Hf3Ge2 [#127], elements: metals by DFT (PBEsol) -> energy of the cheapest swap of two unlike atoms 4.54 eV
BaCaHg2 [#225], elements: metals by r2SCAN meta-GGA -> energy of the cheapest swap of two unlike atoms -0.10 eV
Mn3Ge [#63], elements: metals by r2SCAN meta-GGA -> energy of the cheapest swap of two unlike atoms 1.81 eV
MnIr5 [#10] by r2SCAN meta-GGA -> energy of the cheapest swap of two unlike atoms 0.21 eV
ErAsTe [#62] by r2SCAN meta-GGA -> energy of the cheapest swap of two unlike atoms 1.16 eV
Cd2Sn2Sb3P [C2] by r2SCAN+rVV10 -> energy of the cheapest swap of two unlike atoms 0.63 eV
Zn2TaN3 [Cmc21] by r2SCAN meta-GGA -> energy of the cheapest swap of two unlike atoms 1.92 eV
Co3Ge2 [#166] by r2SCAN meta-GGA -> energy of the cheapest swap of two unlike atoms 1.83 eV
Sc5Tl4 [#193] by r2SCAN meta-GGA -> energy of the cheapest swap of two unlike atoms 1.30 eV
HfMnPt6 [Fm-3m], elements: metals by r2SCAN meta-GGA -> energy of the cheapest swap of two unlike atoms -0.32 eV
Zr2NiGa3 [#8] by r2SCAN meta-GGA -> energy of the cheapest swap of two unlike atoms 0.00 eV
TlTaSe3 [#62] by r2SCAN+rVV10 -> energy of the cheapest swap of two unlike atoms 2.53 eV
antifluorite Mg2Sn [Fm-3m] by r2SCAN meta-GGA -> energy of the cheapest swap of two unlike atoms 3.30 eV
Sr3Al2As4 [#15] by r2SCAN meta-GGA -> energy of the cheapest swap of two unlike atoms 3.44 eV
PbHo5Te5 [C2/m] by r2SCAN+rVV10 -> energy of the cheapest swap of two unlike atoms 0.87 eV
BiInO2 [#194] by r2SCAN meta-GGA -> energy of the cheapest swap of two unlike atoms 1.56 eV
thorium oxytelluride (ThOTe) [#129] by r2SCAN meta-GGA (remark: another defect is cheaper) -> energy of the cheapest swap of two unlike atoms 8.10 eV
CuAl3P2Se2 [#115] by r2SCAN meta-GGA -> energy of the cheapest swap of two unlike atoms 0.77 eV
MAB phase Mn2AlB2 [Cmmm] by r2SCAN meta-GGA -> energy of the cheapest swap of two unlike atoms 1.81 eV
CaTi5O11 [#62] by HSE06 hybrid DFT -> energy of the cheapest swap of two unlike atoms 2.56 eV
V5SiC2 [#71] by r2SCAN meta-GGA -> energy of the cheapest swap of two unlike atoms 2.34 eV
BiScSe3 [#62], elements: metals by r2SCAN meta-GGA -> energy of the cheapest swap of two unlike atoms 0.87 eV
Bi2SbSe3 [#164] by r2SCAN meta-GGA -> energy of the cheapest swap of two unlike atoms 0.39 eV
rubidium gadolinium bis(molybdate) (RbGdMo2O8) [#60] by r2SCAN meta-GGA -> energy of the cheapest swap of two unlike atoms 2.93 eV